Simulation summary

Crystal & Space group & Theory & Maximum on-site magnetic moment [μB] & Volume magnetization μ0M [T] & Energy advantage of parallel spin alignment over the best alternative arrangement [meV per magnetic atom] \\
\hline
tetragonal KFePdF₆ & P4mm & r2SCAN+U & 3.93 & 0.00 & -93 \\